Computed values

We ran LDA (VWN) on a 2D sheet of molybdenum disulfide (MoS2) and found that its theoretical band gap is 1.7 eV.
When Th2Pd (I4/mcm) is calculated with PBEsol, the lowest optical phonon at the zone centre (negative if imaginary) is 62.81 cm⁻¹.